Calculated properties

formula; system; functional; remark; perpendicular height of carbon measured from the outermost atoms of the clean surface [angstrom]; C–Si NN distance [angstrom]; C–Sc NN distance [angstrom]; Bader effective charge of C [e]
interstitial C atom beneath the ScSi(010) surface with Sc termination; c < a < b axes, C loading 1.7 atoms/nm², preferred subsurface site, 2.15–4.3 Å deep; rev-vdW-DF2; run without spin, though it may be magnetic; -3.16; 2.01; 2.17; -2.11